First-principles data

With HSE06 hybrid DFT, we obtain for an O vacancy with added 2 H near the interface of amorphous Al2O3 on bixbyite In2O3(001) (5.2 Å into the amorphous Al2O3 from interface 1) (remark: one site in one model; the defect moves or rebonds away from this site; not checked against measurements) a binding energy (positive if bound) relative to 2 free H atoms (Fermi level at the CBM of bixbyite In2O3) of 6.07 eV.
With HSE06 hybrid DFT, we obtain for O vacancy with 2 added H atoms near the amorphous Al2O3/amorphous InGaZn4O7 interface (a-Al2O3 side of interface 1, d = 5.2 Å) (remark: one site in one model; not checked against measurements) a total energy gain from adding 2 free H atoms, charge state 0 throughout of 5.44 eV.
With r2SCAN meta-GGA, we obtain for O vacancy with 2 added H atoms near the amorphous Al2O3/amorphous InGa3Zn2O8 interface (a-InGa3Zn2O8 side of interface 1, d = 2.6 Å) (remark: one site in one model; includes a wider rearrangement of the stack; a lower structure may be missing; the passivant doesn't stay bonded at the defect; an unsure charge correction; its depth differs with its charge; not checked against measurements) an E_b relative to 2 free H atoms (positive if bound), E_F at the VBM of a-InGa3Zn2O8 of 8.93 eV and a total energy gain from adding 2 free H atoms, with the Fermi level in the middle of the gap of amorphous InGa3Zn2O8 of 7.22 eV.
Calculations on O vacancy with 2 added H atoms near the amorphous SiO2/amorphous InGaZnO4 interface (a-InGaZnO4 side of interface 1, d = 0.8 Å) with HISS (remark: one site in one model; a lower structure may be missing; the passivant doesn't stay bonded at the defect; not checked against measurements) yield a total energy gain from adding 2 free H atoms, charge state +2 throughout of 5.63 eV and a binding energy of 2 H relative to free atoms (positive = bound), with the Fermi level at the conduction band minimum of amorphous InGaZnO4 of 5.63 eV.